DFT results

Formula, Space group, Method, Remark, Result
"junction between GaAs0.625P0.1875Sb0.1875 and Ge1−xSnx (x = 0.125), pseudomorphic on GaAs(110)", -, HSE06+SOC, -, valence band offset (GaAs0.625P0.1875Sb0.1875 relative to Ge0.875Sn0.125) -0.650 eV; theoretical bandgap of GaAs0.625P0.1875Sb0.1875 1.22 eV; theoretical bandgap of Ge0.875Sn0.125 0.268 eV
Co3InSn2, P6/mmm, DFT-PBEsol, -, E_form -0.1 eV per atom
amorphous ZrO2 with a Ni overlayer, -, DFT-r2SCAN, a learned potential made the glass; this method failed a lab check: effective work function on HfO₂, eWF 4.30 eV
BiTeBr on HfSe2, -, HSE06 with r²SCAN's spin-orbit shift, -, theoretical bandgap of HfSe2 1.13 eV; theoretical bandgap of BiTeBr 1.41 eV